formula  symmetry  theory  density [g/cm^3]  signed distance to the hull of all other phases (positive above) [meV/atom]  cohesive energy [eV atom⁻¹]  N(EF) [per eV per atom]
Ta2Ni8Cu2Zn5Al3  P4mm  DFT (r2SCAN)  9.14  21  4.30  0.42